Calculated properties

Task: estimate the HSE06 result for the (11-20) surface of PbSn2Se2Te in P3m1 (6.5 Å film).
Answer: ionization potential 4.7 eV

Q: What does LDA give for a Pt atom occupying a Rh lattice site in Ba6RhPd2Au in R3, rhombohedral (1 of 4 replaced) (remark: doubtful: it includes the strain energy of another functional's geometry)?
A: The substitution energy is -1.1 eV.

Task: estimate the LDA result for a neutral missing As atom (site 2 of 2) in Y6As3TeS2 in C2/m, monoclinic (36-atom supercell).
Answer: density of states within about 0.4 eV of the Fermi level 0.380 states/eV per atom

Q: What does r2SCAN give for BaAs2P in C2/m, monoclinic?
A: The lattice constant a is 11.89 Å, the lattice constant b is 7.991 Å and the lattice constant c is 4.983 Å.